Calculated properties

the H_i defect in amorphous In-Ga-Sn-Zn oxide (In:Ga:Sn:Zn = 2:1:1:2) (mean over sites) was studied in r2SCAN meta-GGA (remark: a learned potential made the glass; not checked against measurements; leaves out levels buried in the valence band, so may be too shallow; some of its traps are shallow in r2SCAN, and may ionise in a larger cell), where its filled Kohn-Sham defect level relative to the conduction band minimum (charge -1, as a hydroxyl beside two trapped electrons) equals -0.18 eV. Within HSE06 hybrid DFT, oxygen vacancy in amorphous indium–gallium–magnesium oxide (In:Ga:Mg atomic ratio 1:1:1) (mean over 4 sites with 1 In + 2 Ga + 1 Mg around the O site) (remark: a learned potential made the glass; probably too shallow; leaves out levels buried in the valence band) is found to have a filled Kohn-Sham defect level relative to the conduction band minimum (charge 0) of -1.90 eV. Within HISS, H interstitial in 4:1:1 (In:Ga:Sn) amorphous In-Ga-Sn oxide (mean over sites) (remark: a learned potential made the glass; not checked against measurements; leaves out levels buried in the valence band, so may be too shallow; some of its traps are shallow in r2SCAN, and may ionise in a larger cell) is found to have a filled Kohn-Sham defect level relative to the conduction band minimum (charge -1, as a hydroxyl beside two trapped electrons) of -1.15 eV. Within HISS, interstitial H in amorphous SnO2 (mean over sites) (remark: a learned potential made the glass; not checked against measurements; leaves out levels buried in the valence band, so may be too shallow; some of its traps are shallow in r2SCAN, and may ionise in a larger cell) is found to have a filled Kohn-Sham defect level relative to the conduction band minimum (charge -1, as a hydroxyl beside two trapped electrons) of -1.46 eV. an O vacancy in amorphous In-Mg oxide (In:Mg = 5:1) (mean over sites) was studied in HSE06 (relaxed in HSE06) (remark: a learned potential made the glass; probably too shallow; leaves out levels buried in the valence band, so may be too shallow; some of its traps are shallow in r2SCAN, and may ionise in a larger cell), where its filled Kohn-Sham defect level relative to the conduction band minimum (charge 0) equals -0.84 eV. Within r2SCAN meta-GGA, H interstitial in 3:1:2 (In:W:Zn) amorphous In-W-Zn oxide (mean over sites) (remark: a learned potential made the glass; not checked against measurements; leaves out levels buried in the valence band, so may be too shallow) is found to have a filled Kohn-Sham defect level relative to the conduction band minimum (charge -1, as a hydroxyl beside two trapped electrons) of -0.92 eV. Within HSE06 hybrid DFT, an O vacancy filled by one H in amorphous In-Sn-Zn oxide, In:Sn:Zn atomic ratio 4:1:1 (mean over sites) (remark: a learned potential made the glass; not checked against measurements; leaves out levels buried in the valence band, so may be too shallow; some of its traps are shallow in r2SCAN, and may ionise in a larger cell) is found to have a filled Kohn-Sham defect level relative to the conduction band minimum (charge -1) of -0.51 eV. Within r2SCAN meta-GGA, an O vacancy filled by one H in amorphous In-Al-Zn oxide, In:Al:Zn atomic ratio 3:1:2 (mean over sites) (remark: a learned potential made the glass; not checked against measurements; leaves out levels buried in the valence band, so may be too shallow; some of its traps are shallow in r2SCAN, and may ionise in a larger cell) is found to have a filled Kohn-Sham defect level relative to the conduction band minimum (charge -1) of -0.21 eV. interstitial H in amorphous In-Si-Zn oxide (In:Si:Zn = 3:1:2) (mean over sites) was studied in HISS (remark: a learned potential made the glass; not checked against measurements; leaves out levels buried in the valence band, so may be too shallow; some of its traps are shallow in r2SCAN, and may ionise in a larger cell), where its filled Kohn-Sham defect level relative to the conduction band minimum (charge -1, as a hydroxyl beside two trapped electrons) equals -1.40 eV.